Calculated properties

Compound  Symmetry  Case  Theory  Vibrational energy ħω of C in the fixed host (lowest of three modes) [meV]  Vibrational energy ħω of C in the fixed host (middle of three modes) [meV]  Vibrational energy ħω of C in the fixed host (highest of three modes) [meV]
niobium disilicide  P6_222, hexagonal  V_Nb–C complex, C adjacent to 4 Si  DFT-r2SCAN  53  60  70